Computed values

PET-OMat-S (machine-learned potential) gives CoAu3Cu2Sn6 in P-3m1 a Hill-averaged shear modulus GH of 22.99 GPa, a Young's modulus (Voigt–Reuss–Hill average) of 62.87 GPa, an elastic stiffness constant C11 of 99.33 GPa, an elastic stiffness constant C12 of 70.09 GPa, an elastic stiffness constant C13 of 61.16 GPa and an elastic stiffness constant C33 of 127.8 GPa.
PBE+D3(BJ) predicts that a two-dimensional crystal of WSSe in R3m (3 layers) has a mean distance to the closest neighbouring atom of 2.453 Å, a thickness between the outermost atoms of 15.67 Å and an average spacing between neighboring layers of 6.203 Å.
SevenNet-0 (machine-learned potential) gives Li₂TaNbO₆ in C2 (remark: doubtful: the cell and its end members may not have kept one structure) a LiNbO₃–LiTaO₃ mixing energy (C2/m endmembers as reference) of 1.079 meV/atom.
DFT-LDA gives a (001)-oriented surface of lautite (CuAsS) (8.1 Å film) a density of states N(E) averaged over approximately EF ± 0.2 eV of 0.526 states/eV per atom.